Computed values

formula & symmetry & case & theory & remark & total magnetic moment per atom [μ_B/atom] \\
\hline
UAu2 & P6/mmm & - & GAM & not the ground state & 1.1 \\
Ir$_{2}$BiO$_{6}$ & P-31m, no. 162 & (11-20) facet, t$_{film}$ = 5.3 Å & r²SCAN & not the ground state & 0.1 \\
Cr$_{2}$Mn & - & film with its surfaces parallel to the (0001) planes, around 12 Å thick, {111} surface in the parent cubic setting, substitutional W on the outermost Cr sites & MS1 & doubtful & 0.3 \\
EuHg3 & P63/mmc & - & GGA-PBEsol & not the ground state & 1.8 \\
Rb2PuCl6 & P-3m1 & (10-10) surface, 18.8 Å film & r²SCAN & - & 0.4 \\
Fe7Ni3 & C2/m & (100) surface, 12.6 Å film & GGA-PBEsol & - & 1.9 \\
Fe2Pt3 & Fdd2 & (100) surface, 9.2 Å film & r2SCAN+rVV10 & - & 1.6 \\
Fe$_{5}$C$_{2}$ & C2/c, no. 15 & (001) facet, t$_{film}$ = 9.7 Å & r²SCAN & - & 1.7 \\